When the reaction O-H* + Hf(NMe2)4 → O-Hf(NMe2)3* + HNMe2 (Hf(NMe2)4 = tetrakis(dimethylamido)hafnium) at a full inhibitor layer of HCOOH (bound by HCOOH + OH* → CHO2* + H2O; 6.7 per nm²), less one molecule per cell, on amorphous HfO$_2$ surface with an OH density of 6.7 nm⁻² (cell footprint 1.19 nm², gas pressure set to 10 Pa) is calculated with transition-state theory on HSE06-D3(BJ)//r²SCAN+rVV10 (remark: not checked against measurements; a lower path may exist; an unconfirmed saddle; one patch of a glass that a learned potential made; other bonds change too; the inhibitors move aside, over an unknown barrier; with estimated vibrations), the log10 of the net rate per site in s⁻¹ at 150 °C, for this reaction in the absence of competing ones is 3.8, the log10 of the net rate per site in s⁻¹ at 250 °C, for this reaction in the absence of competing ones is 2.0 and the log10 of the net rate per site in s⁻¹ at 350 °C, for this reaction in the absence of competing ones is 0.6.

We ran transition-state theory on optB88-vdW//r²SCAN+rVV10 on the reaction Mo(CO)6 → Mo(CO)5* + CO* at a full inhibitor layer of acetic acid (bound by AcOH → C2H3O2* + ½ H2; 5.6 per nm²), less one molecule per cell, on bare TiN(100) surface (cell footprint 1.78 nm², gas pressure set to 10 Pa) (remark: not checked against measurements; a higher saddle may lie on the way; the product can fall back, so it assumes a further step that takes 1 s; with estimated vibrations) and found that its log10 of the net rate per site in s⁻¹ at 150 °C, for this reaction in the absence of competing ones is -9.5, its log10 of the net rate per site in s⁻¹ at 250 °C, for this reaction in the absence of competing ones is -10.7 and its log10 of the net rate per site in s⁻¹ at 350 °C, for this reaction in the absence of competing ones is -11.5.

We ran transition-state theory on r²SCAN+rVV10 on the reaction [C4H10O3P]* + Ru(PhEt)(Et-chd) → [C4H10O3P]Ru(PhEt)* + Et-chd (Ru(PhEt)(Et-chd) = (1-ethyl-1,4-cyclohexadiene)(ethylbenzene)ruthenium) at a full inhibitor layer of butylphosphonic acid (bound by BuPO3H2 + OH* → PC4H10O3* + H2O; 0.7 per nm²) on methylated amorphous SiO$_2$ as a model for SiOCH, with 2.8 Si–CH$_3$ nm⁻² and 1.4 OH nm⁻² (cell footprint 1.45 nm², gas pressure set to 10 Pa) (remark: not checked against measurements; from a constrained structure, not a true saddle; one patch of a glass that a learned potential made; the constraint may raise the top; the products lie above the transition state; the slab may have a lower form; with estimated vibrations) and found that its log10 of the net rate per site in s⁻¹ at 150 °C, for this reaction in the absence of competing ones is -27.9, its log10 of the net rate per site in s⁻¹ at 250 °C, for this reaction in the absence of competing ones is -23.0 and its log10 of the net rate per site in s⁻¹ at 350 °C, for this reaction in the absence of competing ones is -19.7.